Computed values

Calculations on O_i in baddeleyite-type HfO2 (total spin moment of 0 μB in the +2 charge state and 1 μB in the +1 charge state) with HISS (remark: a lower electronic state was found; such values missed their lab check) yield a vertical emission energy if radiative (electron capture at charge +2) of 0.59 eV.